monoclinic HfO2 (space group P21/c), interstitial Cu, charge 0, spin 1/2, about C1 symmetry, nucleus: Hf with 7 O at 2.08 to 2.30 Å and 1 Cu at 2.57 Å, 2.57 Å from the atom with the most spin
functional: HSE06 hybrid DFT
remark: hardly checked against measurements for such a metal; this charge is never the stable one; the orbital term is left out, and may be large; the isotropic part lacks core polarization
¹⁷⁷Hf HFC principal value Aii (lowest in magnitude): 15.4 MHz
¹⁷⁷Hf A-tensor eigenvalue of intermediate magnitude: 19.0 MHz
principal component of A(¹⁷⁷Hf) with the largest absolute value: 41.4 MHz